Computed values

crystal; case; method; remark; segregation energy from a substitutional site in bulk NiSi (negative if bound) (most stable site) [eV]
substitutional S on Si sites at the (110) twin boundary of MnP-type NiSi; 1 solute atom per 0.68 nm²; RPBE; not checked against measurements; -0.25